Calculations on H2 adsorbed on a full inhibitor layer of methanesulfonic acid (bound by MeSO3H → CH3SO3* + ½ H2; 5.4 per nm²) on clean Cu(111) (A = 1.48 nm² per cell) with RPBE//r2SCAN+rVV10 (remark: r2SCAN+rVV10 missed its lab check on layers' densities and losses) yield an adsorption energy of the intact molecule, negative when bound of 0.52 eV.
With ωB97M-V//ωB97X-D3(BJ), we obtain for the gas-phase dissociative ionization e⁻ + GeMe(NMe2) → Ge(NMe2)⁺ + CH3 + 2 e⁻ (remark: not checked against measurements) a 0 K thermochemical threshold energy of 9.12 eV.
With HSE06 (partly with r2SCAN force constants) + T-matrix and Boltzmann transport, we obtain for a Ca atom occupying a Sn lattice site in rutile O2Sn (defects of charge -2 at 1×10²⁰ cm⁻³, no scattering by free electrons or holes, mean over crystal directions) (remark: the same calculation in r2SCAN missed its lab check on dopants that give free carriers; the defect's scattering is probably a little low) a κL reduction at 300 K of 20 % and a thermal resistivity increment ΔW (300 K) of 5.1 m K/kW.
With RPBE on r2SCAN geometries, we obtain for an Ru atom dissolved interstitially in amorphous Ta2N (largest interstitial voids as initial sites, relaxed, arithmetic mean over sites) (remark: not checked against measurements; a learned potential made the glass; the glass settled further at some sites) an E_sol vs. bulk Ru of 0.15 eV.
With r²SCAN, we obtain for cation-codoped polar orthorhombic HfO2 containing In (12.5% of cation sites) and Nb (12.5% of cation sites) (σ = 0, single SQS configuration, Hf24In4Nb4O64) (remark: not checked against measurements) an average high-frequency dielectric constant ε∞ of 4.90.
Calculations on an adlayer of SiCl on Si-terminated IrSi(011) (axes b < a < c) (1.57 nm² cell) with RPBE//rev-vdW-DF2 (remark: not checked against measurements; the surface itself rearranges; at best metastable in rev-vdW-DF2) yield an adlayer formation energy per adsorbate at 10.8 nm⁻², from SiH4(g), HCl(g) and H2(g) of -0.52 eV.
Calculations on yttrium-doped Hf0.5Zr0.5O2 in the polar Pca2_1 phase, Y on 6.25% of cation sites with compensating V_O on 1.56% of O sites ((111) epitaxial film, biaxial strain of -2%, alloy modelled by one Hf15Zr15Y2O63 SQS, spatially uniform switching via a tetragonal structure) with r2SCAN+rVV10 yield a saddle-point volume per cation site of 33.37 Å^3 and a calculated band gap (at the transition state) of 4.15 eV.
With HSE06-D3//r2SCAN+rVV10, we obtain for atomic O adsorbed on α-cristobalite SiO2(101) with 4.9 Si-H per nm² (coverage 0.61 per nm², reacted: OH (with H from the surface, on Si)) (remark: not checked against measurements; other products may be lower) an energy change on reactive adsorption of the gas-phase molecule (negative if exothermic) of -6.30 eV.
Calculations on the gas-phase dissociative ionization e⁻ + SiF4(py) → SiF3(py) + F⁺ + 2 e⁻ (py: pyridine) with PBE0-D3(BJ)//ωB97X-D3(BJ) (remark: not checked against measurements) yield a 0 K thermochemical threshold energy of 22.88 eV.
With B2GP-PLYP-D3(BJ)//ωB97X-D3(BJ), we obtain for the Al⁺ + O2CH⁻ ion-pair channel in electron collisions with gas-phase Al(O2CH) (remark: not checked against measurements) a 0 K thermochemical threshold energy of 7.76 eV.
Calculations on AlMe2(OiPr) adsorbed on TiN(111), with a full layer of NH in the places of the next N (coverage 1.08 per nm², intact) with vdW-DF2 (remark: an idealized termination) yield a shortest Al_ads–N_surf bond distance of 2.06 Å.
Calculations on an isolated Ir adatom on Ir(100) with transition-state theory on r2SCAN+rVV10 (remark: this method missed its lab check on barriers; the prefactor is assumed, and may be tenfold off) yield a surface exchange rate per path for the adatom at 25 °C of 190 s⁻¹, a surface exchange rate per path for the adatom at 100 °C of 20000 s⁻¹, a surface exchange rate per path for the adatom at 250 °C of 3.9e+06 s⁻¹ and a surface exchange rate per path for the adatom at 400 °C of 7.3e+07 s⁻¹.